First-principles data

crystal & space group & method & remark & energy of formation [eV per atom] \\
\hline
monoclinic AuInSb$_{4}$Sn$_{4}$ & No. 3 & DFT-PBEsol & - & 0.03 \\
Ag2AuSbTe4 & I-42m & MACE-MPA-0 (machine-learned potential) & - & -0.05 \\
monoclinic AgCd$_{2}$Cu$_{3}$S$_{4}$Si$_{2}$Te$_{4}$ & No. 5 & DFT-r2SCAN & - & -0.37 \\
Y3AsO6 & R-3 & r2SCAN+rVV10 & doubtful: it includes the strain energy of another functional's geometry & -3.19 \\
CuLaPd & P-62m & PET-OMat-S (machine-learned potential) & - & -0.54 \\
Sr3Bi2O8 & R-3m & DFT-r2SCAN & - & -1.92 \\
tetragonal GePdSi & No. 129 & MS-B86bl & - & -0.15 \\
orthorhombic Si$_{3}$TiZr & No. 65 & PET-OMat-S (machine-learned potential) & - & -0.35 \\
trigonal Au$_{2}$BiIn$_{2}$ & No. 164 & DFT-PBEsol & - & -0.12 \\
MoPd2 & Cmcm & DFT (LDA) & doubtful: it includes the strain energy of another functional's geometry & -0.13 \\
rhombohedral silver aluminium sulfide & No. 160 & DFT-HSE06 & - & -0.80 \\
K2PdS2 & Cmc21 & vdW-DF-C09 & - & -1.17 \\
trigonal As$_{3}$B$_{4}$Ga$_{2}$Sb$_{3}$ & No. 156 & DFT-HSE06 & - & 0.07 \\
orthorhombic Al$_{5}$AuMoNb & No. 25 & optB88-vdW & doubtful: it includes the strain energy of another functional's geometry & -0.36 \\
cubic CaFeH$_{6}$Sr & No. 216 & DFT-r2SCAN & - & -0.58 \\
orthorhombic In$_{4}$MgO$_{8}$Zn & No. 38 & MACE-MPA-0+D3(BJ) (machine-learned potential) & - & -1.82 \\